Calculated properties

* SnZnLi2Te4 (I-4, tetragonal): r2SCAN+rVV10 volume 31 Å³/atom
* Be4MgSe5 (Cmc21, orthorhombic): Boltzmann equation in r2SCAN+rVV10 share of the lattice thermal conductivity that is tunnelling between modes at 300 K by the Boltzmann equation in r2SCAN 1.24 %, ratio of the best direction's lattice thermal conductivity to the worst's at 300 K by the Boltzmann equation in r2SCAN 1.54, lattice thermal conductivity in r2SCAN with dispersion forces at 300 K in the worst direction 16.4 W/(m K), mean width of the phonons, as a share of their frequency, at 300 K by the Boltzmann equation in r2SCAN 0.43 %, mean lattice thermal conductivity at 300 K by the Boltzmann equation in r2SCAN 21.32 W/(m K)
* GaMgLi(210) (Pnma, orthorhombic): r2SCAN work function 3.8 eV
* GaIn8Ag3(221) (C2, monoclinic): PBEsol surface energy 0.7 J/m2
* ZnBe4Te5 (I-4), temperature: 300: r2SCAN lattice thermal conductivity along c at 300 K by the Boltzmann equation in r2SCAN 22.03 W/(m K), rise in the lattice thermal conductivity in r2SCAN at 300 K with one isotope of each element 14.5 %
* Cu3Ga3Al4 (Im-3m): r2SCAN volume 16 Å³/atom
* RhGa2ScO6 (P-1, triclinic): HSE06 lattice thermal conductivity in its best direction at 300 K by the Boltzmann equation in HSE06 32.49 W/(m K)
* LiNbO3-type ZnGeO3 (R3c, rhombohedral): r2SCAN formation energy -1.7 eV/atom
* Be2B2O5 (Cm), temperature: 300: r2SCAN lattice thermal conductivity along c at 300 K by the Boltzmann equation in r2SCAN 75.74 W/(m K)
* RbGe3As3 (Pnma), temperature: 300: r2SCAN lattice thermal conductivity along c at 300 K by the Boltzmann equation in r2SCAN 0.44 W/(m K)
* Ti2Bi2O7 (P41212, tetragonal): r2SCANh calculated band gap 3.6 eV [experiment: Ti2Bi2O7 (Fd-3m): band gap 2.9 eV (powder)]
* Ga2Al2Sb3As (C2): r2SCANh, of the electrons alone, at long wavelengths birefringence 0.023, refractive index 3.321
* Ni4MgAs2 (P42/mnm, tetragonal): r2SCAN resistivity at 300 K 31 μΩ cm
* BaSe2 (C2/c, monoclinic): a model fitted to full electron-phonon transport (PBEsol, on bands fitted to HSE06's, with spin-orbit coupling) best power factor with holes, as a mean over directions, by a model fitted to full matrix elements 4.2 μW/(cm K²)
* BiHf (P4/nmm, tetragonal): G0W0 from r2SCAN lifetime of electrons at 2 eV by G0W0 8.0 fs, inelastic mean free path of electrons at 2 eV by G0W0 3.7 nm, inelastic mean free path of electrons at 5 eV by G0W0 0.9 nm, lifetime of holes at 2 eV by G0W0 3.6 fs, inelastic mean free path of holes at 2 eV by G0W0 2.0 nm
* CoLiB4 (Cmmm, orthorhombic): r2SCAN formation energy -0.1 eV/atom
* GaZn3Mg2(11-22) (P63/mmc, hexagonal): r2SCAN surface energy 0.8 J/m2
* Pd5Zr4Sb5 (I-4, tetragonal): isotropic Eliashberg theory in PBEsol superconducting temperature by isotropic Eliashberg theory 0.0 K
* K6Ta3Nb3O12(BO3)4 (Pm): r2SCAN magnetic moment 0.0 μB/atom
* tetragonal WSi2: r2SCAN contrast of the reflectance between polarisations at 633 nm 9 points
* NiCdAg2O4 (P2/c, monoclinic): r2SCAN+U formation energy -0.7 eV/atom
* AgO (P42/mmc, tetragonal), spin-orbit: if heavy: isotropic Eliashberg theory in r2SCAN superconducting temperature by isotropic Eliashberg theory 11.6 K
* InAl3As4 (I-42m): HSE06 calculated least direct gap 2.18 eV, calculated band gap with spin-orbit coupling 2.03 eV, density 4.26 g/cm³, energy above competing phases 5 meV/atom
* Ge2Te3(11-26) (R-3m, rhombohedral): PBEsol work function 4.8 eV
* In2Pd5Li2(110) (P4/mmm, tetragonal): r2SCAN work function 4.2 eV
* CuSbTeSe (Pnma): r2SCAN+rVV10 magnetic moment 0.0 μB/atom
* zircon ThGeO4: HSE06 calculated band gap 5.8 eV
* CrTiO3 (Cc): r2SCAN+U volume 10 Å³/atom
* La2MnHfO6 (P21/c): r2SCAN+U density 7.37 g/cm³, energy above competing phases -2 meV/atom
* BaC6F (P63/mmc, hexagonal): r2SCAN contrast of the reflectance between polarisations at 633 nm 67 points, mean ε2 of the transitions between bands from 800 to 2500 nm 0.4, mean absorption of a small sphere in water from 700 to 1350 nm 5.0 μm² per μm³, mean absorption of a small sphere in water from 400 to 700 nm 41.1 μm² per μm³
* In4Nb5Ca (P4/mmm, tetragonal), spin-orbit: if heavy: r2SCAN with the coupling to phonons Sommerfeld coefficient γ in r2SCAN, with any correction for spin-orbit coupling 27.12 mJ/(mol K²)
* Sn6ZnMg5Sb12 (I-4, tetragonal), wavelength: 850, thickness: 1000, diameter: 20, bias: 1, gap: HSE06, bands: hse06: a photodiode's simulation (drift-diffusion, with HSE06's gap and carriers and r2SCAN's spectrum) photodiode bandwidth 49.58 GHz, quantum efficiency at 850 nm 100 %, bandwidth-efficiency product 49.58 GHz, saturation current density 3564.1 A/cm²